DFT results

| compound | system | method | remark | result |
|---|---|---|---|---|
| gas-phase protolysis MoCp2Cl2 + N2H4 → Mo(NH2NH)CpCl2 + CpH | - | ωB97X-D3(BJ) | - | entropy of the transition state of step 1 in the 2-step triplet path relative to the isolated reactants at 298 K and 1 bar -171.0 J/(mol K); zero-point term in the enthalpy of activation of step 1 of 2 on the triplet pathway, referenced to separated reactants -1.7 kJ mol⁻¹ |
| the gas-phase ligand exchange Ti(CH3)2Cp2 + AlH3 → TiH(CH3)2Cp + AlH2Cp | - | ωB97X-D3(BJ) | - | S(TS) − ΣS(isolated starting reactants) at 298 K and 1 bar for step 1 of 2 on the singlet path -162.3 J/(mol K); ZPE correction to the TS enthalpy relative to the isolated reactants (singlet surface, step 1 of 2) 12.3 kJ mol⁻¹ |
| the gas-phase ligand exchange Ti(CH3)CpCl2 + Al(CH3)3 → Ti(CH3)2CpCl + Al(CH3)2Cl | - | ωB97X-D3(BJ) | - | S(TS) − ΣS(isolated starting reactants) at 298 K and 1 bar for step 2 of 2 on the singlet path -196.3 J/(mol K); ZPE correction to the TS enthalpy relative to the isolated reactants (singlet surface, step 2 of 2) 5.7 kJ mol⁻¹ |
| metathesis reaction TiI4 + In(CH3)3 → Ti(CH3)I3 + In(CH3)2I in the gas phase | - | ωB97X-D3(BJ) | - | ΔS‡ at 298 K and 1 bar, singlet, vs. separated reactants -187.6 J/(mol K); zero-point energy contribution to the TS enthalpy on the singlet path relative to isolated reactants 5.0 kJ mol⁻¹ |
| gas-phase ligand exchange MoO2(acac)2 + BH3 → MoH(O)2(acac) + BH2OC(CH3)(CHC(CH3)(O)) | acac: acetylacetonate | ωB97X-D3(BJ) (ωB97X-V for some structures) | - | S(TS) − ΣS(isolated starting reactants) at 298 K and 1 bar for step 1 of 2 on the singlet path -164.6 J/(mol K); ZPE correction to the TS enthalpy relative to the isolated reactants (singlet surface, step 1 of 2) 14.7 kJ mol⁻¹ |
| gas-phase reaction Hf(CH3)2Cp2 + Si(OH)3(Si(OH)3) → Hf(Si(OH)3)(CH3)Cp2 + Si(OH)3(CH3) | second reactant: a molecular model of an oxygen vacancy, which is an Si-Si bond; surface modeled: silica | ωB97X-D3(BJ) | another of the model's groups binds in the highest saddle, which may lie too low | S(TS) − ΣS(isolated starting reactants) at 298 K and 1 bar for step 1 of 2 on the singlet path -246.1 J/(mol K); ZPE correction to the TS enthalpy relative to the isolated reactants (singlet surface, step 1 of 2) 17.2 kJ mol⁻¹ |
| gas-phase reaction CoCp(CO)2 + Si(OCH3)(OSiH3)3 → Co(CH3O)(CO)2 + Si(OSiH3)3(cyclo[CHCHCHCHCH]) | second reactant: a molecular model of a methoxy group; surface modeled: silica | ωB97X-D3(BJ) | - | entropy of the transition state of step 1 in the 2-step triplet path relative to the isolated reactants at 298 K and 1 bar -231.0 J/(mol K); zero-point term in the enthalpy of activation of step 1 of 2 on the triplet pathway, referenced to separated reactants -2.7 kJ mol⁻¹ |
| gas-phase ligand exchange Sc(Me-amd)Cp2 + SiH3N(CH3)2 → Sc(N(CH3)2)Cp2 + SiH3N(C(CH3)(NCH3))(CH3) | Me-amd: N,N'-dimethylacetamidinate | ωB97X-D3(BJ) | - | S(TS) − ΣS(isolated starting reactants) at 298 K and 1 bar for step 1 of 2 on the singlet path -255.6 J/(mol K); ZPE correction to the TS enthalpy relative to the isolated reactants (singlet surface, step 1 of 2) 17.0 kJ mol⁻¹ |